Zr6N2O (space group #58); MACE-MPA-0 (machine-learned potential); E_form: -1.44 eV atom⁻¹
FeIr2Rh (space group Pmm2), (110) surface, 8.7 Å film; r2SCAN (remark: not the ground state); magnetization M: 0.81 μB per atom